First-principles data

The reaction O-H* + ZrCp(NMe2)3 → O-Zr(C5H5)(NMe2)2* + HNMe2 (first ligand exchange) on hydroxylated monoclinic ZrO2(001), with 7.5 bridging OH per nm² (1.07 nm² cell) was studied in r2SCAN+rVV10, where its Zr-O internuclear distance across the new bond in the optimized product structure equals 2.15 angstrom.